[HSE06+D3] chalcopyrite AgInSe2: net magnetic moment μ = 0.00 μ_B/atom
[r2SCAN, for the best-conducting or the mean polarisation] CaTl2Pb in P4mm: lowest plasmon energy ħω_p (highest-conductivity or averaged polarization) = 11.24 eV